Calculated properties

crystal	symmetry	system	theory	remark	result
2H-aluminum nitride	-	interstitial O atom (O_i), net magnetization 1 μB (q = -1), 0 μB (q = -2), metastable geometry for q = -1	HISS	one charge is never the lowest (negative U); such values missed their lab check	E_em for electron capture at q = -1 (vertical, if radiative) 1.98 eV; optical ionization energy (vertical) for electron detrapping from charge -2 5.03 eV; vertical emission energy for radiative hole capture at charge state -2 1.59 eV; vertical absorption energy for exciting a valence band electron to the defect at charge -1 4.64 eV
C	Fd-3m	Al on C's site next to a vacancy of C, net spin 1 μB at charge 0 and 2 μB at charge -1	DD-r2SCAN	such values missed their lab check	E_em for electron capture at q = 0 (vertical, if radiative) 3.96 eV; optical ionization energy (vertical) for electron detrapping from charge -1 4.37 eV; vertical emission energy for radiative hole capture at charge state -1 1.22 eV; vertical absorption energy for exciting a valence band electron to the defect at charge 0 1.62 eV
alpha-alumina	-	substitutional Si impurity at the Al site (Si_Al), net magnetization 1 μB (q = 0), 0 μB (q = -1), metastable geometry for q = 0	hybrid DFT (HSE06)	it has rearranged away from the named sites; one charge is never the lowest (negative U); such energies were too low in their lab check	E_em for electron capture at q = 0 (vertical, if radiative) 0.41 eV; optical ionization energy (vertical) for electron detrapping from charge -1 4.36 eV; vertical emission energy for radiative hole capture at charge state -1 3.75 eV; vertical absorption energy for exciting a valence band electron to the defect at charge 0 7.71 eV
quartz-type germanium dioxide	-	substitutional N impurity at the O site (N_O), net magnetization 1 μB (q = +2), 2 μB (q = +1), metastable geometry for q = +1	hybrid DFT (HSE06)	it has rearranged away from the named sites; the same atoms are lower as another defect; a lower electronic state was found; such energies were too low in their lab check	E_em for electron capture at q = +2 (vertical, if radiative) 0.96 eV; optical ionization energy (vertical) for electron detrapping from charge +1 4.72 eV; vertical emission energy for radiative hole capture at charge state +1 0.87 eV; vertical absorption energy for exciting a valence band electron to the defect at charge +2 4.63 eV
HZO	Pc, monoclinic	Si-vacancy pair (Si_Hf–V_O), O position, neighbour shell 2 Hf + 1 Zr averaging 2.11 Å, spin moment 0 μB at q = +2, 1 μB at q = +1	DD-r2SCAN	one charge is never the lowest (negative U); such values missed their lab check	E_em for electron capture at q = +2 (vertical, if radiative) 0.56 eV; optical ionization energy (vertical) for electron detrapping from charge +1 3.09 eV
monoclinic HfO2	P21/c	In on Hf's site next to Nb on Hf's site, net spin 1 μB at charge -1 and 2 μB at charge -2, in a metastable form at charge -1	DD-r2SCAN	the pair isn't bound at some charges; the host also self-traps holes; such values missed their lab check	vertical emission energy for radiative hole capture at charge state -2 4.16 eV; vertical absorption energy for exciting a valence band electron to the defect at charge -1 6.05 eV
tetragonal strontium titanate	I4/mcm, tetragonal	substitutional Ir impurity at the Ti site (Ir_Ti), μ_tot(q = +1) = 2 μB, μ_tot(q = 0) = 1 μB	DD-r2SCAN	depends on the cell's size; may include a distortion of the host itself; such values missed their lab check	E_em for electron capture at q = +1 (vertical, if radiative) 1.01 eV; optical ionization energy (vertical) for electron detrapping from charge 0 2.77 eV; vertical emission energy for radiative hole capture at charge state 0 0.98 eV; vertical absorption energy for exciting a valence band electron to the defect at charge +1 2.74 eV
bixbyite indium oxide	-	Hf-vacancy pair (Hf_In–V_O), In site in a shell of 6 O, mean radius 2.19 Å, charge states +2 and +1 with net moments of 1 μB and 0 μB respectively	DD-r2SCAN	the pair isn't bound at some charges; the host also self-traps holes; such values missed their lab check	vertical emission energy for radiative hole capture at charge state +1 2.05 eV
zinc-blende cadmium telluride	F-43m, cubic	substitutional Pb impurity at the Cd site (Pb_Cd), μ_tot(q = +1) = 1 μB, μ_tot(q = 0) = 0 μB	DFT (r2SCAN)	such energies were too low in their lab check	E_em for electron capture at q = +1 (vertical, if radiative) 0.72 eV; optical ionization energy (vertical) for electron detrapping from charge 0 1.09 eV; vertical emission energy for radiative hole capture at charge state 0 0.08 eV; vertical absorption energy for exciting a valence band electron to the defect at charge +1 0.45 eV
ZB gallium arsenide	-	antisite Ga on the As sublattice (Ga_As), μ_tot(q = +1) = 3 μB, μ_tot(q = 0) = 2 μB	HISS	the spin is unsure; such values missed their lab check	E_em for electron capture at q = +1 (vertical, if radiative) 1.16 eV; vertical absorption energy for exciting a valence band electron to the defect at charge +1 0.56 eV
4H-silicon carbide	-	O-vacancy pair (O_C–V_C), on a hexagonal C lattice site and a quasi-cubic C lattice site, respectively, total spin moment 1 μB in the +3 charge state and 0 μB in the +2 charge state	HISS	one charge is never the lowest (negative U); the pair isn't bound at some charges; such values missed their lab check	E_em for electron capture at q = +3 (vertical, if radiative) 2.48 eV; vertical absorption energy for exciting a valence band electron to the defect at charge +3 1.20 eV
CuAu-I ordered InGaAs2	P-4m2	Ru on Ga's site, net spin 0 μB at charge +1 and 1 μB at charge 0	HISS	such values missed their lab check	E_em for electron capture at q = +1 (vertical, if radiative) 0.28 eV; optical ionization energy (vertical) for electron detrapping from charge 0 0.75 eV; vertical emission energy for radiative hole capture at charge state 0 0.19 eV; vertical absorption energy for exciting a valence band electron to the defect at charge +1 0.66 eV
hexagonal lanthanum oxide	-	substitutional Sb impurity at the La site (Sb_La), net magnetization 1 μB (q = -1), 0 μB (q = -2), metastable geometry for q = -2	DD-r2SCAN	one charge is never the lowest (negative U); the host also self-traps holes; such values missed their lab check	vertical emission energy for radiative hole capture at charge state -2 3.06 eV; vertical absorption energy for exciting a valence band electron to the defect at charge -1 5.61 eV
monoclinic ZrO2	P21/c	Fe on Zr's site, net spin 6 μB at charge +2 and 5 μB at charge +1	hybrid DFT (HSE06)	such energies were too low in their lab check	E_em for electron capture at q = +2 (vertical, if radiative) 3.68 eV
anatase TiO2	I41/amd	Ni on Ti's site, net spin 1 μB at charge +1 and 0 μB at charge 0	DD-r2SCAN	the same atoms are lower as another defect; a lower electronic state was found; such values missed their lab check	E_em for electron capture at q = +1 (vertical, if radiative) 1.56 eV
periclase (magnesium oxide)	-	substitutional C impurity at the O site (C_O), net magnetization 1 μB (q = +3), 2 μB (q = +2), metastable geometry for q = +2	DFT (r2SCAN)	it has rearranged away from the named sites; one charge is never the lowest (negative U); a lower electronic state was found; such energies were too low in their lab check	E_em for electron capture at q = +3 (vertical, if radiative) 1.00 eV; optical ionization energy (vertical) for electron detrapping from charge +2 3.98 eV; vertical emission energy for radiative hole capture at charge state +2 1.72 eV; vertical absorption energy for exciting a valence band electron to the defect at charge +3 4.69 eV